- Fm-3m Cu(111) on P42/mnm ZnF2(110): r2SCAN+rVV10 closest atomic contact across the interface 2.01 Å, interfacial dipole -0.94 eV
- orthorhombic SrBi2Ta2O9(100)/cubic Cu3NbS4(100): r2SCAN+rVV10 closest atomic contact across the interface 2.02 Å
- tetragonal CuAl2(211)/orthorhombic InPO4(112): r2SCAN+rVV10 closest atomic contact across the interface 1.77 Å, interfacial dipole -1.19 eV
- tetragonal Cr5B3(001)/cubic ZnS(100): r2SCAN+rVV10 closest atomic contact across the interface 2.21 Å, interfacial dipole -1.28 eV